Calculated properties

[PBEsol] Al5As4Sb (I-4m2), +1% biaxial strain in the (001) plane: min. optical phonon freq. at Γ (imag. as negative) = 57.69 cm-1
[r2SCAN] SrPd2As2 (I4/mmm, No. 139), P = 2 GPa: average volume per atom = 19.5 Å³ per atom